Crystal  Symmetry  System  Method  Remark  Result
interstitial O near the interface of orthorhombic Hf0.5Zr0.5O2(100) on amorphous Al2O3  -  4.7 Å into the orthorhombic Hf0.5Zr0.5O2 from interface 2, bonded to 1 Hf + 2 Zr at charge 0, bonded to 2 Hf + 2 Zr at charge -2  r2SCAN  one site in one model; a metastable level in HSE06; the defect moves or rebonds away from this site; its depth differs with its charge; the same calculation in HSE06 missed its lab check  CTL (0/-1) relative to the o-Hf0.5Zr0.5O2 VBM 1.84 eV; CTL (-1/-2) relative to the o-Hf0.5Zr0.5O2 VBM 1.12 eV
amorphous Ga-Zn oxide (Ga:Zn = 1:1)  -  Zn atom (bonded to 4 O; 3.74 Å from the defect) at interstitial H (charge -1; as a hydroxyl; nearest metals Zn at 2.4 Å, Zn at 2.4 Å, Zn at 2.6 Å, Zn at 2.7 Å and Zn at 3.2 Å)  r2SCAN  such values missed their lab check; a learned potential made the glass; metals trap two of the electrons; includes a lasting rearrangement of the glass  C_Q(⁶⁷Zn) -27.5 MHz; asymmetry parameter of the nuclear quadrupole interaction 0.82
silicon-rich hydrogenated amorphous silicon nitride (SiN:H) with 13% H (modelled as Si52N56H16)  -  reaction Si-H + H2 → Si-H + H2 of one molecule with one Si-H bond, at one 1.49 Å bond picked for a low transition state, with the attacked Si bonded to 1 H, 2 N and 1 Si, and the leaving H to 1 Si  r2SCAN+rVV10  this method missed its lab check on reaction energies; the glass is a bond-switching model; an exchange, so it measures only a rearrangement of the glass  reaction Gibbs energy including by-product desorption to the gas phase at 25 °C and 1 bar of each gas 0.00 eV; reaction Gibbs energy including by-product desorption to the gas phase at 400 °C and 1 bar of each gas 0.00 eV; reaction Gibbs energy including by-product desorption to the gas phase at 900 °C and 1 bar of each gas 0.00 eV
bare Rh(111)  -  ordered monolayer of the thiol C11H24S (R-SH → RS* + ½ H2, R = undecyl), 4.6 molecules per nm², 2 per cell  rev-vdW-DF2  -  number of gauche defects in the tails 0 per cell; average number of molecule–surface bonds 2.5 per molecule; mean d(S_mol–Rh_surf) 2.40 angstrom
In-Ga-Zn oxide (amorphous, 1:2:1 metal atomic ratio)  -  O atom (bonded to 2 Ga and 2 Zn; to 2 Ga and 1 Zn without the defect; 3.66 Å from the defect) at an O vacancy holding one H (charge -1; as H on metal; the missing O was bonded to 1 In and 2 Ga; nearest metals Ga at 1.7 Å, Ga at 2.1 Å, Ga at 2.5 Å, In at 3.2 Å and In at 3.4 Å)  r2SCAN  such values missed their lab check; a learned potential made the glass; metals trap two of the electrons, and in HSE06 such forms are almost never as stable as charge +1; includes a lasting rearrangement of the glass  NQCC C_Q for ¹⁷O 2.45 MHz; asymmetry parameter of the nuclear quadrupole interaction 0.66
β-Ga2O3  C2/m  indium–zinc defect pair (InGa–ZnGa), charge 0, spin 1/2, on the Ga site with 4 O at a mean 1.84 Å and the Ga site with 6 O at a mean 2.00 Å, about Cs symmetry, nucleus: Ga with 6 O at 1.88 to 2.10 Å, 4.35 Å from the atom with the most spin, mean of 2 alike  r2SCAN on HSE06 geometries  the sign means little, as η is near 1  ⁶⁹Ga quadrupole coupling constant -16.5 MHz
reactant complex of the gas-phase protolysis Ru(Me-amd)2(CO)2 + N2H4 → Ru(Me-amd)(NH2NH)(CO)2 + HMe-amd  -  singlet; HMe-amd: N,N'-dimethylacetamidine, Me-amd: N,N'-dimethylacetamidinate  PW6B95-D3(BJ)//ωB97X-D3(BJ)  not checked against measurements  ΔH(298 K) relative to separated reactants -24.3 kJ/mol
interstitial O in amorphous In-Ga-Zn oxide (In:Ga:Zn = 1:3:6)  -  -  r2SCAN  a learned potential made the glass; not checked against measurements; it may sooner change its charge at most sites; a lower hop is often missed  standard deviation over sites of the lowest single-hop barrier (charge 0, the O-O bond passes to another pair of O) 0.30 eV
a-InGaO (In:Ga = 1:1)  -  O atom (of a hydroxyl; neighbours Ga at 1.89 Å (which has 4 O), In at 2.16 Å (5 O), In at 2.61 Å (6 O); H at 1.040 Å; 1.04 Å from the defect) at interstitial H (charge +1; as a hydroxyl; nearest metals Ga at 2.4 Å, Ga at 2.7 Å, In at 2.8 Å, In at 2.8 Å and In at 2.8 Å)  HSE06 on r2SCAN geometries  such values missed their lab check; a learned potential made the glass  NQCC C_Q for ¹⁷O 3.65 MHz; asymmetry parameter of the nuclear quadrupole interaction 0.48
hydroxylated α-Al2O3(0001), with 15.3 bridging OH per nm²  -  band of the bend of CH bonded to two C (the 7th highest in wavenumber of 9 such; one mode per cell) at the reacting site after the step O-H* + SiPh(OMe)3 → O-SiPh(OMe)2* + MeOH, 1.4 nm² cell  PBEsol  not checked against measurements; the product may have lower forms; rough, from few k-points  I_IR per cell (in-plane, x + y) 41 km/mol
amorphous HfO2 with 6.7 OH per nm²  -  C atom (bonded to 3 H and C; one of 2 alike) of intact adsorbed SiH3(NEt2), coverage 0.84 per nm²  r2SCAN+rVV10  one small patch, and a learned potential made the glass  r(C-H) 1.09 angstrom; C-C bond distance 1.52 angstrom; vertical distance above the highest heavy atom of the adsorbate-free surface -0.6 angstrom
F on Se's site in free-standing monolayer WSe2 (2H) under 2% biaxial tension  -  -  rev-vdW-DF2  such values missed their lab check  transition level ε(0/+1) measured from the VBM 0.66 eV; transition level ε(0/+1) measured down from the CBM 0.71 eV; CTL (+1/0) w.r.t. vacuum -4.75 eV; transition level ε(−1/0) measured from the VBM 1.54 eV; transition level ε(−1/0) measured down from the CBM -0.17 eV; CTL (0/-1) w.r.t. vacuum -3.87 eV
cubic O3Y2  -  calcium–nitrogen defect pair (CaY–NO), charge +2, spin 1, on the Y site with 6 O at a mean 2.28 Å, about C1 symmetry, nucleus: O with 1 N at 1.26 Å, 1 Ca at 2.39 Å and 2 Y at 2.62 to 2.63 Å, 1.26 Å from the atom with the most spin  PBEsol on HSE06 geometries  -  isotropic part of the ¹⁷O hyperfine tensor -7.84 MHz; electron–nuclear dipolar coupling constant T for ¹⁷O (A∥ = A_iso + 2T) 23.4 MHz; ¹⁷O quadrupolar coupling constant C_Q -7.33 MHz; spin-up minus spin-down electron count in the atom's Voronoi cell 0.546 electrons
RuCp2 adsorbed on bare Si(111), with adatoms and rest atoms (2×2)  -  non-dissociative adsorption, θ = 0.65 nm⁻²  RPBE-D3//r2SCAN+rVV10  the same calculation in r2SCAN+rVV10 missed its lab check; partly dissociated, with a bond stretched by over 18%  binding energy to the surface (negative if bound) -1.89 eV
MgO  -  sodium–sodium defect pair (NaMg–NaMg), charge -1, spin 1/2, about C2v symmetry, nucleus: Mg with 6 O at 2.07 to 2.19 Å, 2.19 Å from the atom with the most spin, mean of 2 alike  HSE06  HSE06, which gave the structure, may spread the hole too far  C_Q(²⁵Mg) 4.24 MHz; nuclear quadrupole coupling asymmetry η 0.02; spin-up minus spin-down electron count in the atom's Voronoi cell -0.004 electrons; integrated s spin density inside the atomic PAW sphere -0.001 electrons; PAW-sphere p spin population of the atom -0.001 electrons
the transition state of the gas-phase oxidative addition Ir(Me-amd)(CO)2 + SiH2Cl2 → IrH(Me-amd)(SiHCl2)(CO)2  -  singlet path; Me-amd: N,N'-dimethylacetamidinate  ωB97X-D3(BJ)  -  imaginary frequency ν‡ (absolute value) 137 1/cm; Hirshfeld fragment charge (first reactant) 0.15 e